First-principles data

| Compound | Symmetry | System | Method | Remark | Result |
|---|---|---|---|---|---|
| Sn(NMe2)4 adsorbed on aminated monoclinic HfO2(001), with 3.8 bridging NH2 and 3.8 bridging OH per nm² | - | coverage 0.95 per nm², reacted: SnC8H25N4 (with H from the surface, on Hf and N) | r²SCAN+rVV10 | not checked against measurements; the surface is metastable, as it has a lower form; other products may be lower | reactive adsorption energy E_ads vs. gas-phase adsorbate (more negative = stronger binding) -1.55 eV |
| clean C54-TiSi₂(001) slab | - | C atom (in C2H6Al; bonded to 3 H and Al) of reacted AlHMe2 (split into C2H6Al (on Si and Ti) and H (on Si and Ti)), coverage 0.64 per nm² | RPBE ΔSCF on r²SCAN+rVV10 geometries | not checked against measurements; the thin slab distorts; the surface is metastable, as it has a lower form; other products may be lower | core-level C 1s binding-energy shift (relative to C bonded to 3 H and Al in gaseous AlHMe2, after adding the adsorbate-free surface's work function) -1.85 eV |
| Rh(100) with adsorbed H₂ | - | - | r²SCAN+rVV10//rev-vdW-DF2 | the same calculation in rev-vdW-DF2 missed its lab check; some starts fell apart, so it may be short-lived | adsorption energy E_ads (negative = bound) -0.08 eV |
| InGaZnO₄ with an amorphous structure | - | H atom (neighbours Zn at 1.66 Å (which has 3 O), Zn at 1.81 Å (3 O); nearest O at 2.27 and 2.46 Å) at an O vacancy with one H 2.5 Å away (charge 0; as H on metal; the missing O was bonded to 2 In and 2 Zn; the metals nearest to the vacant site are In at 2.3 Å, Zn at 2.4 Å, Zn at 2.4 Å, In at 2.8 Å and Zn at 2.9 Å) | LAK on r²SCAN geometries | a learned potential made the glass; it may ionize in a larger cell; this form is never the stable one in HSE06 | s contribution to the local spin moment in the PAW sphere 0.005 electrons |
| bare anatase TiO2(101) | - | O atom (bonded to C, and to Ti of the surface) of intact adsorbed acetic acid, coverage 0.86 per nm² | r²SCAN ΔSCF on r²SCAN+rVV10 geometries | not checked against measurements | O 1s XPS chemical shift referenced to the O atom bonded to C in the free AcOH molecule -0.26 eV; ΔBE_initial(O 1s) vs. O bonded to C in AcOH(g) 1.50 eV; final-state term of ΔBE(O 1s) vs. gas-phase AcOH (reference O bonded to C) -1.76 eV |
| zirconium mononitride | Fm3̄m | free-standing 1.13 nm thick (110) film, 7 atomic layers | PBEsol on rescaled r²SCAN geometries | - | maximum magnetic moment per atomic site 0.13 μ_B; minimum local magnetic moment (negative if antiparallel to the largest) -0.01 μ_B; sum of local magnetic moments per 14-atom cell 0.28 μ_B |
| Cu(V) Σ11 (113)/[11̄0] symmetric tilt grain boundary, fcc Cu host with V at the boundary | - | one solute atom per 0.85 nm² | DFT (r2SCAN) | not checked against measurements | FS segregation energy with the solute in its most stable site on either fracture surface, substitutional site in bulk Cu as zero (negative = bound) -0.09 eV |
| α-quartz silicon dioxide | - | C at the O position neighboring Li at an interstitial site (C_O–Liᵢ), charge -1 | DFT (r2SCAN) | such values missed their lab check | initial-state shift in Si 2p core-electron binding energy (ΔCEBE) from its perfect-crystal value, for a single atom 3.4 Å from the defect center -1.73 eV; initial-state shift in Si 2p core-electron binding energy (ΔCEBE) from its perfect-crystal value, for a single atom 3.7 Å from the defect center -1.71 eV; initial-state shift in Si 2p core-electron binding energy (ΔCEBE) from its perfect-crystal value, for a single atom 4.0 Å from the defect center -2.09 eV; initial-state shift in O 1s core-electron binding energy (ΔCEBE) from its perfect-crystal value, for a single atom 4.0 Å from the defect center -1.10 eV; initial-state O 1s core-level binding-energy shift relative to the perfect crystal (single atom 4.3 Å from the defect center, lower value of the 2 inequivalent sites at that distance) -1.19 eV; O 1s BE(defective) − BE(pristine), initial state only, 2-atom mean for the higher-valued of 2 kinds of site at 4.3 Å from the defect centre 0.04 eV |